DFT results

We ran HSE06 on fluorine on the sulfur site in Cd₃SeS₂ in Fdd2, orthorhombic (site 8a: 0 0 0.63) and found that its transition level above valence band (+1/0) is 1.87 eV and its transition level below conduction band (+1/0) is 0.02 eV.
When a vacancy on the oxygen sublattice in BiCuO₂ (bismuth copper oxide) in P2₁/m, monoclinic (on the 2e position, fractional coordinates 0.8, 0.25, 0.92) is calculated with HSE06 (remark: further charges may be stable), the transition level above valence band (+2/0) is 0.72 eV and the transition level below conduction band (+2/0) is 1.11 eV.
We ran HSE06 on F on O's site next to S on O's site in monoclinic HfO2 in P21/c (remark: F_O–S_O(+5) may not be converged; a level of F_O–S_O may be missing) and found that its transition level above valence band (+5/+3) is 1.23 eV and its transition level below conduction band (+5/+3) is 4.46 eV.
When samarium on the barium site in BaSO₄ in Pnma, orthorhombic is calculated with r²SCAN with HSE06 band edges (remark: 4f levels left out), the transition level above valence band (+1/-1) is 4.97 eV, the transition level below conduction band (+1/-1) is 3.15 eV, the transition level above valence band (-1/-3) is 5.95 eV and the transition level below conduction band (-1/-3) is 2.17 eV.
When carbon on the nitrogen site in MgAl₂SiN₄ in I4̄2m, tetragonal is calculated with HSE06, the transition level above valence band (+2/+1) is 0.34 eV, the transition level below conduction band (+2/+1) is 4.14 eV, the transition level above valence band (+1/0) is 0.88 eV, the transition level below conduction band (+1/0) is 3.60 eV, the transition level above valence band (0/-1) is 2.35 eV and the transition level below conduction band (0/-1) is 2.14 eV.
We ran r²SCAN+rVV10 with HSE06 band edges on interstitial cadmium in ordered Cd₀.₅Zn₀.₅Se in P3m1, trigonal (remark: further charges may be stable) and found that its transition level above valence band (+2/0) is 1.55 eV and its transition level below conduction band (+2/0) is 0.21 eV.
We ran HSE06 on O vacancy in LiGaSi2O6 in C2/c (site 8f at 0.13 0.26 0.67) (remark: further charges may be stable; The perfect crystal gains by a distortion that a defect or a carrier set off in another calculation, so it is probably unstable at 0 K, and these numbers are for the undistorted form) and found that its transition level above valence band (+2/0) is 3.72 eV and its transition level below conduction band (+2/0) is 2.79 eV.
When a vacancy on the sulfur sublattice in InS (indium sulfide) in Pnnm, orthorhombic is calculated with r²SCAN with HSE06 band edges, the transition level above valence band (+2/0) is 1.15 eV, the transition level below conduction band (+2/0) is 1.05 eV, the transition level above valence band (0/-1) is 1.71 eV, the transition level below conduction band (0/-1) is 0.49 eV, the transition level above valence band (-1/-2) is 1.92 eV and the transition level below conduction band (-1/-2) is 0.28 eV.